crystal  symmetry  system  method  remark  result
SrTeWO6  No. 143  -  GGA-PBEsol  -  B0 60 GPa
NiBaGe2  No. 63  at the lattice parameters of CaNiGe2  r²SCAN  -  B0 143 GPa
NiRu2Ti  No. 123  -  GGA-PBEsol  -  ΔEf -0.3 eV/atom
AlGa6N2As5  No. 8  -  r²SCAN  -  unit cell dimension a 12.42 Å; unit-cell edge length b 3.802 Å; c-axis length 11.25 Å; theoretical density 5.321 g cm⁻³; mean nearest-neighbour (NN) spacing 2.220 Å; angle β between the conventional lattice vectors a and c 94.94 °
C6H16ClN  No. 159  at a pressure of 2 GPa  TM  -  calculated lowest direct band-gap energy E_dir 6.350 eV
Cu3AsS2Se2  Fmm2  +2.4% biaxial strain in the (100) plane  GGA-PBEsol  -  near-Fermi-level density of states (DOS, window half-width ≈ 0.2 eV) 0.350 states/eV per atom; strain energy Es 8.372 meV/atom; average in-plane normal stress (+ tensile, − compressive) 2.807 GPa
ScYSe  No. 129  +1.6% (001) biaxial strain  r²SCAN  -  unit cell dimension a 4.107 Å; c-axis length 7.972 Å; theoretical density 5.257 g cm⁻³; mean nearest-neighbour (NN) spacing 2.939 Å; smallest first-neighbour distance of scandium 2.898 Å; d_max from Sc to its first coordination shell 2.904 Å
SnCdPb2Te4  No. 160  at a pressure of 0.5 GPa  HSE06  -  cell volume per atom 32 Å³/atom
Ni3Pt4Co3Mn2  No. 10  -  GGA-PBEsol  -  magnetization M 1.2 μ_B/atom
PbNb6S16  Amm2  at 4 GPa  GGA-PBEsol  -  near-Fermi-level density of states (DOS, window half-width ≈ 0.4 eV) 0.315 states/eV per atom
VUC2  No. 62  uniaxial strain ∥ [001]: +2.25%, transverse dimensions constant  HSE06  -  calculated band gap 0.0 eV
Tl2S5 (thallium pentasulfide)  No. 12  -  PET-MAD-S 1.6 (machine-learned potential)  -  ΔEf -0.2 eV/atom
CoOsCaC2  No. 119  -  r²SCAN  -  elastic stiffness constant C33 176.2 GPa; elastic stiffness constant C44 8.87 GPa; Poisson's ratio (Hill) 0.349
Si3C4  C2/m  on the lattice of Ge3C4  HSE06  -  calculated lowest direct band-gap energy E_dir 2.433 eV
Fe2Mn4GeSi  No. 115  -3.6% equibiaxial strain in (001), other strain components zero  GGA-PBEsol  -  mean nearest-neighbour (NN) spacing 2.352 Å; smallest first-neighbour distance of manganese 2.344 Å; d_max from Mn to its first coordination shell 2.850 Å
Sn2HfSe6  No. 148  -1% (0001) biaxial strain  r2SCAN+D3(BJ)  -  cell volume per atom 26 Å³/atom
SnSi8C  No. 160  at a pressure of 6 GPa  r²SCAN  -  near-Fermi-level density of states (DOS, window half-width ≈ 0.2 eV) 0.128 states/eV per atom
Sr3Bi2 (tristrontium dibismuthide)  No. 148  -  LDA  -  calculated band gap 0.0 eV
SnTe3  No. 129  P21/m before relaxation  rVV10  -  cell volume per atom 34 Å³/atom
PdSc2Sb3  No. 115  -0.75% (001) biaxial strain  HSE06  -  near-Fermi-level density of states (DOS, window half-width ≈ 0.2 eV) 0.415 states/eV per atom
Ru4PtPd4Co4  No. 87  -  PET-OMat-S (machine-learned potential)  without LO-TO splitting  top zone-centre optical mode 238 cm⁻¹
In4AuCuSr2  No. 38  -  HISS  doubtful  near-Fermi-level density of states (DOS, window half-width ≈ 0.2 eV) 0.270 states/eV per atom
C6H22Br4N2Sn  No. 2  at a pressure of 1 GPa  LDA  -  harmonic mean of the directional hole effective masses 2.329 m_e
Ir4Co4RhHf3  No. 10  at the lattice parameters of Ti3RhCo4Ir4  PBEsol+DMFT  -  maximum long-time d-shell magnetic moment in the paramagnetic phase 0.370 μB; max. instantaneous d moment 1.489 μB; mass enhancement factor 1.410